Simulation summary

| Crystal | Symmetry | System | Theory | Remark | Result | measured |
|---|---|---|---|---|---|---|
| Rb4PCl | Pmn21 | (100) surface, 10.7 Å film | PBE | doubtful: it includes the strain energy of another functional's geometry | E_surf 0.2 J/m^2 | - |
| Ga2AlAs2Sb | P3m1 | (11-20) surface, 8.4 Å film | PBEsol | - | conduction band minimum below the vacuum level 4.0 eV | - |
| MnP-type NiSi | Pnma | (100) surface, 7.7 Å film | r2SCAN+rVV10 | - | E_vac − EF 5.0 eV | NiSi (Pnma): work function = 4.82 eV |
| tetragonal Zr2Ti2Mg3Cd | I4mm | - | MS2 | - | density of states within about 0.4 eV of the Fermi energy 0.715 states/eV per atom | - |
| cubic Al2Ru(110) surface | Fm-3m | 4.1 Å slab | PBEsol | doubtful: it includes the strain energy of another functional's geometry | E_surf 1.7 J/m^2 | - |
| tetragonal Na2Zn(101) surface | I4/mcm | 6.7 Å slab | PBE+D3(BJ) | doubtful: it includes the strain energy of another functional's geometry | E_surf 0.4 J/m^2 | - |
| Cd2Zn3S5 | Cm | - | PBE | - | theoretical maximum bandgap in the neighbourhood of the Fermi energy 1.349 eV; theoretical energy gap between occupied and unoccupied states 1.349 eV | - |
| monoclinic SnGeSSe | P21/m | - | rev-vdW-DF2 | - | a-axis lattice constant 4.299 Å; b lattice parameter 3.983 Å; unit-cell parameter c 11.31 Å; density ρ 5.185 g/cm3; nearest-neighbor distance averaged over all atoms 2.558 Å; ∠(a, c) of the conventional cell 91.03 degrees | - |